adsorbed tantalum cluster of 6 atoms on clean TaC(100), most stable structure located, not reacted with the substrate | PBEsol (remark: the same calculation in r2SCAN+rVV10 missed its lab check; the intact adatom is only metastable; a larger cell may hold a lower, longer shape) | binding energy per atom against isolated adatoms (positive if bound): 1.97 eV | energy to detach one atom as an isolated adatom: 2.92 eV
titanium disilicide (TiSi2) [Cmcm, no. 63], vacancy-mediated migration of magnesium, substituting for Si, with an Si vacancy partner, cell setting a < c < b | r²SCAN | Bader charge of Mg (at the transition state): 1.54 e | magnetic moment of Mg (at the transition state): 0 μB | relaxation volume (at the transition state): 1.1 Å³ | shortest Mg-Si distance (at the transition state): 2.55 Å | shortest Mg-Ti distance (at the transition state): 2.72 Å
ordered Ga0.875Al0.125As [F-43m, no. 216], nitrogen incorporated on the arsenic sublattice, ordered alloy, 16e site, 1 Al + 3 Ga neighbours at a mean 2.45 Å, most favourable growth conditions, Δμ_N = -2.01 eV and Δμ_As = 0 eV relative to the elements | r²SCAN with HSE06 band edges (remark: not checked against measurements) | formation energy with Fermi level at valence band top (charge 0): 3.05 eV | formation energy with Fermi level in mid gap: 3.05 eV
CH3CH2OH on Cl-precovered Mo(110) (8.9 Cl/nm²), simulation cell of 1.12 nm² in the surface plane | rev-vdW-DF2 | longest C-H bond length within the adsorbate: 1.11 Å | C-C bond length within the adsorbate: 1.52 Å | C-O bond length within the adsorbate: 1.43 Å | O-H bond length within the adsorbate: 0.97 Å
sphalerite (zinc sulphide), phosphorus incorporated on the sulfur sublattice, defect charge +3, C1 point symmetry | PBEsol at r²SCAN's lattice (remark: the defect has a further local mode, which wasn't calculated; the cell may be too small) | mean distance from P to 2 S neighbours (for the defect's P, 64-site cell, one k-point): 2.187 Å
diamond (carbon), complex of silicon at a substitutional site and magnesium at a substitutional site, charge +1, spin 1/2, about Cs symmetry, nucleus: C with 3 C at 1.52 to 1.53 Å and 1 Si at 1.82 Å, 4.18 Å from the atom with the most spin | PBEsol on HSE06 geometries (remark: probably depends on the cell's size) | isotropic ¹³C hyperfine coupling a: 13.1 MHz | axial ¹³C hyperfine coupling b (A∥ = a + 2b): 8.65 MHz | net spin on the atom (in its Voronoi cell): 0.069 electrons
cyclo[C(CH2)CHCHCHCH] adsorbed on Si-terminated ZrSi2(021) (axes c < a < b) | detailed balance with unit sticking on RPBE//rev-vdW-DF2 (remark: the same calculation in rev-vdW-DF2 missed its lab check on binding energies) | log10 of the desorption rate constant in s⁻¹ (200 °C): 6.9 | log10 of the desorption rate constant in s⁻¹ (300 °C): 8.8 | log10 of the desorption rate constant in s⁻¹ (400 °C): 10.1
regular C-O bond near the SiO2/4H-SiC(1-100) interface, 0.4 Å into the amorphous SiO2 from interface 1, total charge 0, reaction: C-O + H2O → C-OH + H-O | RPBE + transition-state theory with a kT/h prefactor (remark: one path at one site in one model; may include a change elsewhere in the stack; the products have a lower arrangement; not checked against measurements) | log10 of the zero-point-corrected reverse rate per second (at 125 °C): -3.5 | log10 of the zero-point-corrected reverse rate per second (at 400 °C): 3.4